DFT results

TaTi₂ScC₄ (space group R3̄m) by r2SCAN meta-GGA => ΔEf -0.83 eV atom⁻¹
Al₃Zn₂CuO₈ (space group R3̄m), (011̄2) slab by r2SCAN meta-GGA => γ_surf 1.57 J m-2